Calculated properties

Within r2SCAN ΔSCF on r2SCAN+rVV10 geometries, a C atom (in C6H14O3V; bonded to H, O and 2 C; one of 2 alike) of the adsorbed product of the step N-H* + VO(OiPr)3 → N-VO(OiPr)2* + iPrOH on β-Si3N4 (0001) with surface densities of 6.0 nm⁻² for NH2 and 6.0 nm⁻² for NH (θ = 0.67 nm⁻²) (remark: its lab check passed, but had no case like this; the product may have lower forms) is found to have a core-level C 1s binding energy (from the vacuum level of the adsorbate-free surface, calibrated to one measured line) of 290.72 eV.